Calculated properties

NbNiCuIn in F-43m, cell parameters taken from HfNiCuIn; DFT-LDA; net moment: 0.00 μB per atom
Te$_{3}$SeO$_{8}$ in C2, at a pressure of 8 GPa; DFT (PBEsol); computed smallest direct gap: 2.951 eV
GaIn$_{2}$As$_{2}$Sb in I-4m2; DFT (PBEsol) (remark: without LO-TO splitting); top optical phonon: 228 cm⁻¹
ordered In$_{0.6}$Al$_{0.4}$P$_{0.2}$As$_{0.8}$ in R3m; HSE06 hybrid DFT; mean electron mass: 0.08 electron masses
TiNbSi in I4mm; DFT-LDA; computed band gap: 0.00 eV
ordered BaS$_{0.2}$Se$_{0.8}$ in Immm, +1.6% strain applied along the [010] axis; optPBE-vdW; volume: 36.7 Å³ per atom
ordered Ga$_{0.5}$Al$_{0.5}$BP$_{2}$ in Amm2; r2SCAN meta-GGA; energy of formation: -0.30 eV per atom
SnPb3SSe2Te in Pmm2; PET-OMat-S (machine-learned potential); highest zone-centre vibration of the computed cell: 178.9 cm⁻¹
BaSrCuAg in F-43m; WC (remark: without LO-TO splitting); top optical phonon: 115 cm⁻¹
Ni$_{6}$Ge$_{2}$Si in P-62m, +2% isotropic strain within the (0001) plane; DFT (PBEsol) (remark: doubtful); mean in-plane stress, positive in tension: 1.756 GPa
Ca2SF2 in P-3m1, +3% shear strain between [0001] and [1-100]; HSE06 hybrid DFT; lowest optical phonon at the zone centre (negative if imaginary): 148.7 cm⁻¹
Cu6Ge2S in P-62m; WC (remark: doubtful: it relaxed to a cell whose proportions differ from the given one's by over 8%); volume: 13.1 Å³ per atom
NbWSSe3 in P3m1, -1.6% biaxial strain in the (0001) plane; r2SCAN+D3(BJ); density of states within about 0.2 eV of the Fermi level: 0.491 states/eV per atom; energy relative to the unstrained cell: 8.051 meV/atom; mean in-plane stress, positive in tension: -3.907 GPa
WMo3C4 in Pmm2; AM05; volume: 10.2 Å³ per atom
RbTaSCl$_{4}$ in C2; rVV10; volume: 27.4 Å³ per atom
HfTiMnAu in P4mm, cell parameters taken from HfTiMnNi; r2SCAN meta-GGA; density of states within about 0.2 eV of the Fermi level: 0.704 states/eV per atom; mean Fermi velocity: 3.727 10⁵ m/s